Calculated properties

ωB97X-D3(BJ) run on gaseous PCl2(NEtMe)⁺, doublet, cation of: dichloro(ethylmethylamino)phosphine (remark: the ion is at best metastable) finished: centre-to-ligand P–Cl distance = 1.973 Å, internuclear separation R(P–N) = 1.642 Å, bond angle ∠(Cl–P–Cl) = 108 °, angle between the P–Cl and P–N bonds = 108 °
RPBE//rev-vdW-DF2 run on reaction HMe-amd* → Me-amd* + H* on Cu(111), HMe-amd: N,N'-dimethylacetamidine, Me-amd: N,N'-dimethylacetamidinate finished: E_a from the adsorbed reactant = 1.08 eV, transition-state energy referenced to the vapour-phase reactant = 1.18 eV
RPBE run on pseudomorphic V overlayer on Pd(100) (remark: the same calculation in r2SCAN+rVV10 missed its lab check on wetting; the program warned about an electronic state; the slab's magnetism may be an artefact) finished: energy change per atom on transferring metal from its unstrained bulk to monolayer 1 (negative when it wets) = 0.38 eV, film growth energy per atom for monolayer 2, referenced to the relaxed bulk metal = -0.21 eV, film growth energy per atom for monolayer 3, referenced to the relaxed bulk metal = 0.11 eV, energy per unit area to cover the bare substrate with one monolayer taken from the bulk metal = 0.77 J/m², E_b(1 ML) = (E_slab + N E_atom − E_ML/slab)/N = 4.45 eV, energy per atom for the first ML to go subsurface, under the outermost substrate layer = -1.33 eV
HISS run on substitutional nitrogen impurity (N_O) in low-density (4.75 g cm⁻³) amorphous InGaZnO4, mean value over the sites (remark: a learned potential made the glass; not checked against measurements, and a related check on crystals missed; a single hole may be bound too weakly) finished: effective two-electron correlation energy (U_eff) = 0.85 eV
LAK on r²SCAN geometries run on Bi-doped SiGe (F-43m, 8.7×10²⁰ cm⁻³, 3.7% of Si sites substituted), ordered alloy supercell, periodic charge-neutral doping, pristine r2SCAN lattice constants, SOC not included (remark: not checked against measurements) finished: carrier group velocity at the Fermi surface divided by that of the pristine host band, corrected for the array's zone folding = 0.95, Bloch spectral weight of the unfolded band at the Fermi level E_F = 92 %, site-projected band weight on Bi (Fermi surface) = 5.1 %, percentage contribution of the replaced atom to the undoped band at the Fermi level = 1.7 %
HSE06-D3(BJ)//r²SCAN+rVV10 run on otherwise H-passivated 4H-SiC(0001) surface with bilayer-high steps, reaction CH3Cl(g) → CH3* + Cl* (dissociative adsorption; CH3 goes to the C atom and Cl to the Si atom) at an atom of a step's edge and a top atom bonded to it (bare C and bare Si), slab model with a 2.62 nm² lateral cell (remark: not checked against measurements) finished: adsorption energy before reaction (negative if bound) = -0.89 eV, energy change on going from the separated reactants to the product = -3.87 eV
LDA on r²SCAN+rVV10 geometries run on free-standing (110) slab of tetragonal (P42/nmc) ZrO2 with 4 cation layers, orientation given for a 3.6 × 3.6 × 5.2 Å bulk cell, top and bottom each with 2 × (O exchanged for 2 F) per 26 Å² (remark: not checked against measurements) finished: energy of the uncleaved crystal above the bulk monoclinic phase (space group P21/c) = 54.7 meV per cation
RPBE run on H segregant at the Al-terminated Mo(110)/α-Al2O3(0001) coincidence interface, areal solute density 1/0.77 nm⁻², commensurate 11:4 surface cells, θ = 7.1°, ε(Al2O3) = 2.4%, -3.9% (remark: the same calculation in r2SCAN missed its lab check; an idealized interface, with no sites tried inside the Al2O3; the cell's two interfaces act on each other across the thin layer) finished: free-surface minus interface segregation energy per solute atom (Rice-Wang, negative = embrittling), with the solute on the Mo fracture surface = -0.25 eV